DFT results

DFT (r2SCAN) predicts that InAl3PAs3 [Pmm2] has a theoretical electronic band gap of 1.6 eV.